Mn4GaC (I422) was studied in LDA (remark: not the ground state; doubtful), where its energy of formation equals 0.4 eV per atom.
Within rMGGAC, Al1 Cs1 Si1 (P63/mmc) is found to have a calculated smallest direct gap of 0.673 eV.
Lu1 O4 S3 Sc3 (Amm2) was studied in r2SCAN (remark: doubtful: the cell and its end members may not have kept one structure), where its energy of mixing from Lu4S3O4 and Sc4S3O4 in the Amm2 structure equals 17.46 meV/atom.
Within r2SCAN, HfTaV2Ge2 (P4mm) is found to have a lattice constant a of 3.628 Å, a lattice constant c of 7.167 Å, a density of 10.68 g/cm³, a mean distance to the nearest neighbour of 2.606 Å and a mean distance from Hf to its 5 nearest neighbours of 2.696 Å.